At the r2SCAN+rVV10 level, a vacancy of S beside a vacancy of S in the same plane in free-standing monolayer 1T-HfS2 (remark: depends on the cell's size; not checked against measurements) shows an E$_{f}$ (q = 0) vs. α-S of 8.04 eV, a neutral defect formation energy (Hf-rich) of 2.83 eV and a neutral defect formation energy (S-rich) of 8.04 eV. According to r2SCAN+rVV10, the reaction PH3(g) → PH2* + H* (dissociative adsorption) at the two atoms of one dimer (bare Si and bare Si) on clean Si(001)-2x1 with its in-plane lattice constant changed by +1.5% (2.44 nm² simulation cell) (remark: this method missed its lab check on barriers) has an activation barrier from the adsorbed state of 0.68 eV, a TS energy vs. separated reactants of -0.62 eV and a reverse barrier of 1.80 eV. At the r2SCAN+rVV10 level, the reaction Si-H + CH3OH → Si-OCH3 + H2 of one molecule with one Si-H bond in hydrogenated amorphous silicon carbonitride (SiCN:H) with 39% H (modelled as Si36N22C28H54) (at one 1.49 Å bond picked for a low product, with the attacked Si bonded to 1 H, 1 N and 2 C, and the leaving H to 1 Si) (remark: barely checked against measurements; the glass is a bond-switching model; probably about 0.2 eV too low, to judge by coupled cluster on molecules) shows a transition state energy E$_{TS}$ (referenced to the free gas and pristine glass) of 1.15 eV and a reaction barrier measured from the molecule's most stable state beside the bond of 1.75 eV. According to LAK on r2SCAN geometries, an O atom (bonded to 2 Ga and 2 Zn at 1.86 to 2.13 Å) in amorphous gallium zinc oxide with an atomic Ga:Zn ratio of 2:1 (defect-free, melt-quenched sample 1) (remark: such values missed their lab check; a learned potential made the glass) has an oxygen-17 quadrupolar coupling C_Q of -1.66 MHz. At the RPBE//rev-vdW-DF2 level, the reaction Ru(C6H6)(tmm)(g) + 4 CH3CH(CH3)OH(g) → Ru(s) + 4 CH3C(CH3)O(g) + 5 C2H4(g) (tmm: trimethylenemethane) (remark: this method missed its lab check, putting depositions too far uphill) shows an E$_{elec}$(products) − E$_{elec}$(reactants) of 1.09 eV, a reaction free energy ΔG(T = 200 °C, p$_{i}$ = 1 bar for each gas) of -3.01 eV, a reaction free energy ΔG(T = 300 °C, p$_{i}$ = 1 bar for each gas) of -3.76 eV and a reaction free energy ΔG(T = 400 °C, p$_{i}$ = 1 bar for each gas) of -4.50 eV. At the r²SCAN level, a Ga atom (bonded to 5 O; 3.42 Å from the defect) at an O vacancy holding one H (charge -1; as H on metal; the missing O was bonded to 3 Ga; nearest metals Ga at 1.5 Å, Ga at 1.7 Å, Ga at 2.1 Å, Ga at 3.2 Å and Ga at 3.4 Å) in amorphous Ga-Zn oxide (Ga:Zn = 5:1) (remark: such values missed their lab check; a learned potential made the glass; metals trap two of the electrons, and in HSE06 such forms are almost never as stable as charge +1) shows a C_Q(⁷¹Ga) of 12.0 MHz and a η (EFG) of 0.41. According to r2SCAN+rVV10, tetragonal (P42/nmc) ZrO2 with Gd on 12.5% of the cation sites, Si on 6.25% of the cation sites and compensating vacancies on 3.12% of the O sites (stress-free, one quasi-random Zr26Gd4Si2O62 cell) (remark: the tetragonal cell is distorted, and is tetragonal only on average) has an average dynamical charge of Gd, Born (transverse) of 4.05 e, an average dynamical charge of Zr, Born (transverse) of 5.35 e, an average dynamical charge of Si, Born (transverse) of 3.80 e and an average dynamical charge of O, Born (transverse) of -2.63 e. According to r²SCAN, an O atom (neighbours Zn at 1.97 Å (which has 4 O), In at 2.10 Å (5 O), In at 2.29 Å (7 O), In at 2.34 Å (6 O); 2.83 Å from the defect) at interstitial H (charge -1; as H on metal; nearest metals Ga at 1.6 Å, In at 2.2 Å, Ga at 3.0 Å, Zn at 3.0 Å and Ga at 3.3 Å) in a-In–Ga–Zn–O with cation ratio In:Ga:Zn = 2:3:1 (remark: such values missed their lab check; a learned potential made the glass; usually not the lowest form at this charge; includes a lasting rearrangement of the glass) has an oxygen-17 quadrupolar coupling C_Q of 3.84 MHz and a η (EFG) of 0.24. According to one-shot HSE06 on r2SCAN+rVV10 orbitals and geometries, a free-standing (11-20) film of 8 cation layers cut from hexagonal (P-3m1) La2O3 (indexed with a = 3.9 Å, b = 3.9 Å, c = 6.1 Å, no adsorbates) (remark: not checked against measurements) has a surface energy σ (mean of both faces) of 1.04 J m⁻² and an energy relative to the bulk hexagonal (P-3m1) phase of 336.2 meV per cation. At the DLPNO-CCSD(T)/CBS//B3LYP-D4 plus ωB97M-V/SMD solvation level, aqueous-phase Si–O bond scission in the SiO$_{2}$ model cluster SiF$_{3}$-OSiH$_{3}$ by H2O with the assistance of F⁻ (3 additional explicit water molecules, 1 M etchant, associative mechanism) (remark: this method missed its lab check) shows a Gibbs free energy barrier at 25 °C (largest rise from the reactants or any preceding minimum) of 65.1 kJ mol⁻¹ and a log10 of the Eyring rate constant per bond (s⁻¹) at 25 °C and 1 M etchant of 1.4. According to r2SCAN+rVV10 on r2SCAN geometries, sodium interstitial in amorphous MgSiO$_{3}$ (charge q = +1, average of all cells) (remark: not checked against measurements; a learned potential made the glass) has a migration barrier over 10 Å from the lowest-energy site of 2.25 eV. At the a collision-limit estimate on ωB97M(2)//PBE0-D3(BJ) with Lindemann falloff level, the gas-phase reaction MeCpH → MeCp + H (MeCpH: 1-methylcyclopentadiene) (remark: not checked against measurements) shows a log10 of the upper-bound first-order rate constant (s⁻¹) at 300 °C under 100 Pa of N$_{2}$ of -13.8. According to r2SCAN + T-matrix and Boltzmann transport, C on Mg's site in MgO (space group Fm-3m) (charge -2, 2 unpaired electrons, C relaxed off the site, like an interstitial beside a vacancy, no free-carrier scattering, 1e20 defects/cm³) (remark: this method missed its lab check on dopants that give free carriers; the defect's scattering is probably a little low; leaves out scattering by the defect's spin or reorientation) has a ⟨τ$_{ph}$-def⁻¹⟩ at 2 THz of 36 ns⁻¹, a ⟨τ$_{ph}$-def⁻¹⟩ at 3 THz of 330 ns⁻¹, a ⟨τ$_{ph}$-def⁻¹⟩ at 4 THz of 250 ns⁻¹, a ⟨τ$_{ph}$-def⁻¹⟩ at 6 THz of 280 ns⁻¹, a ⟨τ$_{ph}$-def⁻¹⟩ at 8 THz of 250 ns⁻¹ and a ⟨τ$_{ph}$-def⁻¹⟩ at 12 THz of 270 ns⁻¹. At the r²SCAN level, Ga$_{0.75}$Sc$_{0.25}$N:O in the held-flat layered hexagonal structure, O on 6.25% of anion sites, compensating cation vacancies on 2.08% of cation sites (no applied stress, one SQS realization with cell contents Ga$_{35}$Sc$_{12}$N$_{45}$O$_{3}$) (remark: not checked against measurements) shows an a-axis length of 3.419 angstrom and a cell parameter c of 4.581 angstrom. At the PBEsol level, the band of the Si-O stretch of OH bonded to Si (mixed with the motion of the slab's own bonds; the lower in wavenumber of 2 such; one mode per cell) at the reacting site after the step O-H* + SiMe2(NMe2)2 → O-SiMe(NMe2)2* + CH4 on α-cristobalite SiO2(101) with 4.9 single silanols per nm² (1.6 nm² cell) (remark: the product may have lower forms) shows an avg. bond length (stretching bonds) of 1.642 angstrom. At the r²SCAN level, interstitial N at the coincidence interface of Si-terminated CoSi2(111) with N-terminated wurtzite AlN(000-1) (1 solute per 1.10 nm², 9:13 surface unit cell match, twist angle 13.9°, AlN strain 0.7% and 0.7%) (remark: not checked against measurements; an idealized interface, with no sites tried inside the AlN; the conductor would break within itself first; includes a transfer of charge that parted faces wouldn't have) shows an E$_{seg}$^FS, interstitial solute from bulk CoSi$_{2}$ to the AlN fracture surface (negative = bound) of -1.73 eV. At the r²SCAN level, an In atom (neighbours O at 2.10, 2.11, 2.12, 2.19 and 2.43 Å; nearest metal Ga at 3.33 Å; 2.53 Å from the defect) at an O vacancy (charge +1; the missing O was bonded to 3 In and 1 Ga; nearest metals In at 2.1 Å, In at 2.3 Å, Ga at 2.3 Å, In at 2.5 Å and Ga at 3.4 Å) in amorphous InGaZnO4 (remark: not checked against measurements; a learned potential made the glass; it may ionize in a larger cell; this method's Ga and In couplings were 30 to 70% too small in two measured radicals; the isotropic part lacks core polarization; this form is never the stable one in HSE06) shows a ¹¹⁵In hyperfine tensor average (A$_{xx}$ + A$_{yy}$ + A$_{zz}$)/3 of 724 MHz, a principal value of A(¹¹⁵In) with the smallest magnitude of 722 MHz, an intermediate-magnitude principal value of the ¹¹⁵In hyperfine tensor of 722 MHz and a largest-magnitude principal value of the ¹¹⁵In hyperfine tensor of 727 MHz. According to DD-RSH-CAM, a substitutional Zn impurity at the Li site (Zn$_{\mathrm{Li}}$) in ferroelectric LiNbO$_{3}$ (space group R3c) (remark: a further charge may be stable; this method missed its lab check) has an upper limit of the stable charge-state range of 1 e and a lowest value of q among the stable charge states of 0.00 e. At the r²SCAN level, amorphous indium gallium zinc oxide (In:Ga:Zn = 1:2:1 in atomic ratio) with interstitial fluorine (total charge -1, fluoride configuration, F forming a 2.01 Å bond to Ga and a 2.40 Å bond to In) (remark: a learned potential made the glass) shows a highest harmonic wavenumber of the defect with the host atoms frozen of 341 1/cm and a Bader charge q$_{Bader}$ of that F of -0.81 e. At the ωB97M-V/SMD//B3LYP-D4 level, the reaction of the GeO$_{2}$ model cluster Ge(OH)$_{3}$-OGe(OH)$_{3}$ with HF$_{2}$⁻ and NH$_{4}$⁺ in water that breaks the Ge–O bond (3 extra explicit H2O, [preassociated etchant] = 1 M, associative mechanism) (remark: this method missed its lab check) shows a ΔG‡ component at 25 °C from the electronic energy in vacuum of -103.0 kJ mol⁻¹, a continuum solvation correction ΔΔG_solv to the free-energy barrier at 25 °C of 46.6 kJ mol⁻¹, a zero-point correction to the Gibbs free energy barrier at 25 °C of 14.2 kJ mol⁻¹, a thermal enthalpy term in the activation free energy at 25 °C of -5.3 kJ mol⁻¹ and an entropic contribution (−TΔS‡) to the Gibbs free energy of activation at 25 °C of 68.3 kJ mol⁻¹. At the r²SCAN level, an In atom (neighbours O at 2.03, 2.07, 2.16, 2.19 and 2.21 Å; nearest metal Ga at 2.96 Å; 2.46 Å from the defect) at an O vacancy (charge +1; the missing O was bonded to 4 In; nearest metals In at 2.1 Å, In at 2.2 Å, In at 2.4 Å, In at 2.5 Å and Ga at 3.4 Å) in amorphous indium gallium oxide with an atomic In:Ga ratio of 2:1 (remark: a learned potential made the glass; it may ionize in a larger cell; this form is never the stable one in HSE06) shows a s-orbital spin population in the atom's PAW sphere of 0.007 electrons, a p-orbital spin population in the atom's PAW sphere of 0.003 electrons and an on-site d spin population (PAW sphere) of 0.001 electrons. According to r²SCAN, F-43m GaAs with [O_As] = 1.4×10²¹ cm⁻³ (6.25% of As sites) (periodically doped with neutral impurities, r2SCAN cell parameters from before doping) has a mean lattice strain Δa/a on cell relaxation of -0.915 % and a dopant lattice expansion coefficient β = (Δa/a)/N of -6.67 Å³. According to PBEsol + Boltzmann transport with a constant mean free path, LuNiSn (space group Pnma) (crystal structure from r2SCAN, cell edges b, a, c in order of increasing length) (remark: the same calculation in r2SCAN missed its lab check) has a 295 K ordinary Hall coeff. (low field, B along a, − for electrons, + for holes) of 4.81 ×10⁻¹⁰ m³/C, an ordinary R$_{H}$ at 295 K (H ∥ b, low-field limit, negative if electron-like) of -0.129 ×10⁻¹⁰ m³/C, a low-field ordinary Hall coeff. (295 K, B ∥ c, n-type negative) of 1.64 ×10⁻¹⁰ m³/C and an orientationally averaged weak-field ordinary Hall coefficient at 295 K of 2.11 ×10⁻¹⁰ m³/C. According to r2SCAN on PBEsol geometries, randomly placed O atoms on N sites in TiN (space group Fm-3m) (2.9 per 100 lattice sites, or 6% of the N sites) has an estimated relative weight of Ti states in the Fermi-level PDOS of 89 %, an estimated relative weight of N states in the Fermi-level PDOS of 10 % and an estimated relative weight of O states in the Fermi-level PDOS of 1 %.